DFT-r2SCAN predicts that Al3 Pd1 Zr2 (P6_3/mmc) has a net spin moment of 0.27 μB per atom.